compound  symmetry  case  theory  remark  result
W  Im-3m  free-standing 0.47 nm diameter [111] nanowire, 3 atoms per repeat  PBEsol on rescaled r²SCAN geometries  not checked against measurements  excess energy over the bulk crystal (0 K) 3.222 eV/atom; excess energy per nominal surface area (0 K) 3.85 J/m²
Mo  Im-3m  suspended (110)-oriented film, 1.34 nm in thickness,, 6 atomic layers  PBEsol on rescaled r²SCAN geometries  not checked against measurements  excess energy over the bulk crystal (0 K) 0.453 eV/atom; excess energy per nominal surface area (0 K) 3.14 J/m²
Cu  Fm-3m  suspended (110)-oriented film, 1.39 nm in thickness,, 11 atomic layers  RPBE on rescaled r²SCAN geometries  not checked against measurements  excess energy over the bulk crystal (0 K) 0.140 eV/atom; excess energy per nominal surface area (0 K) 1.29 J/m²
NiSi2  Fm-3m  suspended (110)-oriented film, 1.71 nm in thickness,, 9 atomic layers  r²SCAN  not checked against measurements  excess energy over the bulk crystal (0 K) 0.117 eV/atom; excess energy per nominal surface area (0 K) 1.23 J/m²
IrAl  Pm-3m  free-standing wire, 1.84 nm across and running along [110],, 84 atoms per repeat, as Al42Ir42  RPBE on rescaled r²SCAN geometries  not checked against measurements  excess energy over the bulk crystal (0 K) 0.417 eV/atom; excess energy per nominal surface area (0 K) 2.24 J/m²
IrSi  Pnma  free-standing wire, 0.95 nm across and running along [100],, 28 atoms per repeat, as Ir14Si14  PBEsol on rescaled r²SCAN geometries  not checked against measurements  excess energy over the bulk crystal (0 K) 0.830 eV/atom; excess energy per nominal surface area (0 K) 2.25 J/m²
Au  Fm-3m  free-standing wire, 0.48 nm across and running along [110],, 3 atoms per repeat  r²SCAN  not checked against measurements  excess energy over the bulk crystal (0 K) 1.174 eV/atom; excess energy per nominal surface area (0 K) 1.28 J/m²
CuAl2  I4/mcm  free-standing wire, 0.95 nm across and running along [110],, 42 atoms per repeat, as Al28Cu14  RPBE on rescaled r²SCAN geometries  not checked against measurements  excess energy over the bulk crystal (0 K) 0.430 eV/atom; excess energy per nominal surface area (0 K) 1.10 J/m²
Ir  Fm-3m  suspended (100)-oriented film, 1.35 nm in thickness,, 7 atomic layers  r²SCAN  not checked against measurements  excess energy over the bulk crystal (0 K) 0.415 eV/atom; excess energy per nominal surface area (0 K) 3.14 J/m²
NbSi2  P6_222  suspended (0001)-oriented film, 0.44 nm in thickness,, 2 atomic layers  PBEsol on rescaled r²SCAN geometries  not checked against measurements  excess energy over the bulk crystal (0 K) 0.972 eV/atom; excess energy per nominal surface area (0 K) 2.35 J/m²
Al3Sc  Pm-3m  suspended (111)-oriented film, 1.42 nm in thickness,, 6 atomic layers  r²SCAN  not checked against measurements  excess energy over the bulk crystal (0 K) 0.205 eV/atom; excess energy per nominal surface area (0 K) 1.36 J/m²
PtAl  P2_13  free-standing wire, 0.75 nm across and running along [111],, 26 atoms per repeat, as Al13Pt13  PBEsol on rescaled r²SCAN geometries  not checked against measurements; partly reconstructed from the ideal cut  excess energy over the bulk crystal (0 K) 1.052 eV/atom; excess energy per nominal surface area (0 K) 2.20 J/m²
NiAl  Pm-3m  free-standing wire, 0.42 nm across and running along [111],, 6 atoms per repeat, as Al3Ni3  PBEsol on rescaled r²SCAN geometries  not checked against measurements  excess energy over the bulk crystal (0 K) 1.600 eV/atom; excess energy per nominal surface area (0 K) 2.32 J/m²
Ru  P63/mmc  free-standing 1.51 nm diameter [2-1-10] nanowire, 36 atoms per repeat  RPBE on rescaled r²SCAN geometries  not checked against measurements  excess energy over the bulk crystal (0 K) 0.631 eV/atom; excess energy per nominal surface area (0 K) 2.77 J/m²
NiSi  Pnma  suspended (100)-oriented film, 0.77 nm in thickness,, 12 atomic layers, both faces Si-terminated and cut 0.87 Å above the next Ni layer  RPBE on rescaled r²SCAN geometries  not checked against measurements  excess energy over the bulk crystal (0 K) 0.372 eV/atom; excess energy per nominal surface area (0 K) 1.87 J/m²
Rh  Fm-3m  free-standing wire, 0.83 nm across and running along [100],, 15 atoms per repeat  r²SCAN  not checked against measurements; magnetic here, unlike the bulk, perhaps spuriously  excess energy over the bulk crystal (0 K) 1.181 eV/atom; excess energy per nominal surface area (0 K) 2.86 J/m²
Al  Fm-3m  free-standing wire, 0.87 nm across and running along [100],, 15 atoms per repeat  RPBE on rescaled r²SCAN geometries  not checked against measurements  excess energy over the bulk crystal (0 K) 0.473 eV/atom; excess energy per nominal surface area (0 K) 1.00 J/m²
MoP  P-6m2  suspended (0001)-oriented film, 0.8 nm in thickness,, 5 atomic layers, both faces Mo-terminated  r²SCAN  not checked against measurements; magnetic here, unlike the bulk, perhaps spuriously  excess energy over the bulk crystal (0 K, surplus atoms referred to Mo metal) 0.776 eV/atom; excess energy per nominal surface area (0 K, surplus atoms referred to Mo metal) 3.43 J/m²
Ag  Fm-3m  free-standing 1.06 nm diameter [100] nanowire, 21 atoms per repeat  PBEsol on rescaled r²SCAN geometries  not checked against measurements  excess energy over the bulk crystal (0 K) 0.490 eV/atom; excess energy per nominal surface area (0 K) 1.24 J/m²
RuSi  Pm-3m  suspended (100)-oriented film, 1.02 nm in thickness,, 7 atomic layers, both faces Si-terminated  RPBE on rescaled r²SCAN geometries  not checked against measurements  excess energy over the bulk crystal (0 K, surplus atoms referred to diamond Si) 0.298 eV/atom; excess energy per nominal surface area (0 K, surplus atoms referred to diamond Si) 1.93 J/m²
VSi2  P6_222  suspended (0001)-oriented film, 0.84 nm in thickness,, 4 atomic layers  PBEsol on rescaled r²SCAN geometries  not checked against measurements  excess energy over the bulk crystal (0 K) 0.440 eV/atom; excess energy per nominal surface area (0 K) 2.39 J/m²
RhAl  Pm-3m  free-standing wire, 0.48 nm across and running along [100],, 4 atoms per repeat, as Al2Rh2  RPBE on rescaled r²SCAN geometries  not checked against measurements  excess energy over the bulk crystal (0 K) 1.480 eV/atom; excess energy per nominal surface area (0 K) 2.08 J/m²
TaN  P-6m2  free-standing wire, 0.43 nm across and running along [2-1-10],, 4 atoms per repeat, as Ta2N2  r²SCAN  not checked against measurements; magnetic here, unlike the bulk, perhaps spuriously  excess energy over the bulk crystal (0 K) 2.104 eV/atom; excess energy per nominal surface area (0 K) 3.38 J/m²
Co  P6_3/mmc  free-standing wire, 0.56 nm across and running along [10-10],, 10 atoms per repeat  PBEsol  not checked against measurements  excess energy over the bulk crystal (0 K) 1.446 eV/atom; excess energy per nominal surface area (0 K) 3.12 J/m²
NbAs  I41md  free-standing 0.62 nm diameter [100] nanowire, 6 atoms per repeat, as Nb3As3  RPBE on rescaled r²SCAN geometries  not checked against measurements  excess energy over the bulk crystal (0 K) 0.757 eV/atom; excess energy per nominal surface area (0 K) 1.05 J/m²
Mo3Al  Pm-3n  free-standing 0.46 nm thick (111) film, 7 atomic layers, both faces Al-terminated  r²SCAN  not checked against measurements  excess energy over the bulk crystal (0 K, surplus atoms referred to Al metal) 1.174 eV/atom; excess energy per nominal surface area (0 K, surplus atoms referred to Al metal) 2.88 J/m²
Ta  Im-3m  suspended (100)-oriented film, 0.66 nm in thickness,, 4 atomic layers  PBEsol on rescaled r²SCAN geometries  not checked against measurements  excess energy over the bulk crystal (0 K) 1.018 eV/atom; excess energy per nominal surface area (0 K) 3.03 J/m²
TiSi  Pnma  free-standing wire, 0.76 nm across and running along [100],, 20 atoms per repeat, as Ti10Si10  PBEsol on rescaled r²SCAN geometries  not checked against measurements  excess energy over the bulk crystal (0 K) 1.161 eV/atom; excess energy per nominal surface area (0 K) 2.42 J/m²
RhSi  P2_13  free-standing wire, 0.45 nm across and running along [111],, 10 atoms per repeat, as Rh5Si5  r²SCAN  not checked against measurements; partly reconstructed from the ideal cut  excess energy over the bulk crystal (0 K) 1.400 eV/atom; excess energy per nominal surface area (0 K) 1.96 J/m²
RuAl  Pm-3m  free-standing wire, 0.81 nm across and running along [111],, 20 atoms per repeat, as Al10Ru10  r²SCAN  not checked against measurements; magnetic here, unlike the bulk, perhaps spuriously  excess energy over the bulk crystal (0 K) 1.114 eV/atom; excess energy per nominal surface area (0 K) 2.72 J/m²
TiAl  P4/mmm  suspended (111)-oriented film, 0.69 nm in thickness,, indices of the four-atom cell, 3 atomic layers  RPBE on rescaled r²SCAN geometries  not checked against measurements  excess energy over the bulk crystal (0 K) 0.458 eV/atom; excess energy per nominal surface area (0 K) 1.55 J/m²
Nb  Im-3m  free-standing wire, 0.57 nm across and running along [111],, 4 atoms per repeat  RPBE on rescaled r²SCAN geometries  not checked against measurements  excess energy over the bulk crystal (0 K) 1.845 eV/atom; excess energy per nominal surface area (0 K) 2.27 J/m²